DFT results

Within PBEsol, Hf2TiN3 (No. 164) ((0001) biaxial strain, ε = -4.5%) is found to have a volume per atom of 10 Å³ per atom.

HfSi5C6 (No. 156) was studied in GFN1-xTB (tight binding), where its volume per atom equals 12 Å³ per atom.

Within PBE, GaAlO3 (No. 8) ((100) biaxial strain, ε = +1%) is found to have a volume per atom of 10 Å³ per atom.

CsTlCl3 (No. 225) (uniaxial strain ε = -2% along [111]) was studied in PET-OMAD-S (machine-learned potential), where its volume per atom equals 33 Å³ per atom.

Ga4TeSe2S (No. 156) was studied in PBE+D3(BJ), where its volume per atom equals 25 Å³ per atom.

FeCo3 (P4/mmm) (+2% biaxial strain in the (100) plane) was studied in PBE, where its volume per atom equals 12 Å³ per atom.

ZrSn3Te8 (No. 166) was studied in AM05, where its volume per atom equals 32 Å³ per atom.

Within LDA, TiSn2SSe5 (No. 156) is found to have a volume per atom of 23 Å³ per atom.